[r2SCAN+U] MnH2Se2O8 (P21/c): elastic tensor component C46 = 1.6 GPa
[r2SCAN meta-GGA] Ge1 In1 K1 O4 (P21/m): effective mass of electrons = 0.40 m0
[r2SCAN+rVV10] Bi1 Ge2 Se3 Y6 (C2/m): ρλ figure of merit along the worst transport axis = 49.6 ×10⁻¹⁶ Ω m²
[r2SCAN+U] Cr1 O6 W1 Zn2 (P21/c): average net Bader charge per Zn atom = 1.36 e, average net Bader charge per Cr atom = 1.90 e, average net Bader charge per W atom = 2.88 e, average net Bader charge per O atom = -1.25 e
[r2SCAN+U] Li4CrGeO6 (C2): hole effective mass along [101] = 2.4 m0, hole mass along the b-axis = 3.5 m0, hole effective mass along [10−1] = 5.6 m0
[r2SCAN+U] NaFeCmWO6 (P21): electric field gradient V_zz at W = -11.9 ×10²¹ V/m², EFG asymmetry (W) = 0.29
[r2SCAN meta-GGA] As2 O12 S1 Zr2 (Cc): D_calc = 3.28 g/cm^3
[r2SCAN meta-GGA] Ga2 Sb1 Y5 (I4/mcm): minimum Y–Ga interatomic distance = 2.92 Å, minimum Y–Sb interatomic distance = 3.25 Å
[r2SCAN+rVV10] C15H18O7 (P21): effective mass of electrons = 25.00 m0
[r2SCAN meta-GGA] Fe1 In8 La2 (P4/mmm): electric field gradient V_zz at La = 0.33 ×10²¹ V/m², EFG asymmetry (La) = 0.00, absolute value of eQV_zz/h at the lanthanum nucleus = 1.65 MHz, highest ν_NQR(La) = 0.354 MHz, electric field gradient V_zz at Fe = -0.60 ×10²¹ V/m², EFG asymmetry (Fe) = 0.00
[r2SCAN meta-GGA] Co1 Sc4 Zr1 (C2/m): d ln M/d ln V = 2.51, bulk modulus of elasticity = 65.6 GPa
[r2SCAN meta-GGA] Ni3 Sb4 Zr3 (I-43d): formation energy relative to the convex hull = 16 meV per atom, atomization energy per atom = 4.84 eV/atom, D_calc = 8.28 g/cm^3, formation energy per atom including spin-orbit coupling = -0.714 eV/atom
[r2SCAN+U] Ca1 Cr1 Mg30 O32 (P4/mmm): 3d orbital population per Cr atom (occupied states) = 4.5, normalized first moment of the occupied Cr 3d projected density of states about the VBM = -2.70 eV, 2p orbital population per O atom (occupied states) = 5.5, normalized first moment of the occupied O 2p projected density of states about the VBM = -5.63 eV
[r2SCAN+rVV10] Br8 Cs1 Nb1 Tl2 (P2/m): energy separation between the two highest valence bands = 0.56 eV
[r2SCAN meta-GGA] Mg2AuGe (P4/mmm): real permittivity ε′ at 633 nm = -24, imaginary part of the dielectric constant at a wavelength of 633 nm = 6.1
[r2SCAN meta-GGA] Au3 Ba8 Rh1 (C222): average net Bader charge per Ba atom = 0.84 e, average net Bader charge per Rh atom = -1.90 e, average net Bader charge per Au atom = -1.61 e